crystal, symmetry, system, measured, method, remark, result
Ge₂PdRuSr, "I4̄m2, #119", -, -, PET-MAD-S 1.6 (machine-learned potential), -, volume 19.4 Å³ per atom
Au₂In₂Sn, "P2₁/m, #11", "(010)-oriented surface, 4.7 Å thick film", -, HISS+SOC, -, calculated E_gap 0.00 eV
Ti2MoPd, Fm-3m, -, -, PET-MAD-S 1.6 (machine-learned potential), -, formation energy from the elements -0.42 eV atom⁻¹
Bi₂S₂Se, "Immm, #71", "(010)-oriented surface, 5.5 Å thick film", -, TM, -, EA 3.87 eV
Cl₆Pb₂Pd, "P2₁/c, #14", "(001)-oriented surface, 4.0 Å thick film", -, CHGNet 0.3.0 (machine-learned potential), -, surface energy per unit area 0.04 J/m2
Al₂BaGe₂La, "P3̄m1, #164", "Ni_Al, 1/8 substitution", -, vdW-DF3-opt1, -, mean density of states in a window of roughly ±0.4 eV centred on EF 0.488 states/eV per atom
CoCrV₂, "P4/mmm, #123", "(110)-oriented surface, 4.1 Å thick film", -, r2SCAN, doubtful, surface energy per unit area 2.67 J/m2
MnP-type PdSi, Pnma, -, formation enthalpy = -57.7 kJ/mol (298 K), OFR2, doubtful: it includes the strain energy of another functional's geometry, formation energy from the elements -0.53 eV atom⁻¹
F₈Sn₂Zr, "C2/m, #12", -, -, HSE06+BSE, -, binding energy of the first direct exciton 1.030 eV; first bright exciton energy EX 4.291 eV; index of refraction at 589 nm (excitons included) 1.901
ScHfIrCu, F-43m, -, -, r2SCAN, -, mean density of states in a window of roughly ±0.4 eV centred on EF 0.609 states/eV per atom
Bi4Te3SeS2, Cm, -, -, rev-vdW-DF2, -, volume 30.8 Å³ per atom
Cd5Hg2S6Se, Imm2, "neutral S-on-Hg antisite (next to 4 S), 28-atom cell, from the pure elements", -, r2SCAN+D3(BJ)-ATM, doubtful: it includes the strain energy of another functional's geometry, formation enthalpy 1.76 eV
AlCaGaIr, "R3m, #160", "neutral V_Ga, 52 atoms/cell", -, PBEsol, -, mean density of states in a window of roughly ±0.4 eV centred on EF 0.441 states/eV per atom
Co₈Hf₂NbSc, "R3m, #160", "Ir_Co (site 2 of 4), 1/24 substitution", -, HSE06, -, mean density of states in a window of roughly ±0.4 eV centred on EF 0.797 states/eV per atom
Ba4CuZn, P4/mmm, "(101) surface, 11.5 Å film", -, r2SCAN+rVV10+SOC, -, calculated E_gap 0.00 eV
Nb₂NiS₄Se₂, -, freestanding sheet, -, r2SCAN, -, unit-cell parameter a 3.336 Å; length of lattice vector b 17.97 Å; thickness between the outermost atoms 3.406 Å